Computed values

According to rev-vdW-DF2, ilmenite-type MgGeO3 [R-3] has a total-energy difference E − E_P4mm of -298.2 meV per atom.